Computed values

Q: What does DFT-HSE06 give for monoclinic RbH2IBr2 (Cm)?
A: The theoretical least direct gap is 5.52 eV.

Q: What does DFT-r2SCAN give for tetragonal Cu2O2S (I-4)?
A: The theoretical least direct gap is 1.42 eV.

Task: estimate the DFT-HSE06 result for cubic Sm2Bi2Si3O12 (I2_13) (remark: 4f levels left out).
Answer: theoretical least direct gap 5.76 eV

Task: estimate the DFT-HSE06 result for monoclinic RbTiF5 (C2/m).
Answer: theoretical least direct gap 6.43 eV

Q: What does DFT-HSE06 give for rhombohedral Sc2(SO4)3 (R-3c)?
A: The theoretical least direct gap is 6.66 eV.

Task: estimate the DFT-r2SCAN result for triclinic LaB2O4Cl (P-1).
Answer: theoretical least direct gap 4.97 eV

Task: estimate the DFT-HSE06 result for tetragonal K2BaSnTe4 (I-42m).
Answer: theoretical least direct gap 1.56 eV

Task: estimate the DFT-HSE06 result for AgMgScBr6 (P312).
Answer: theoretical least direct gap 3.68 eV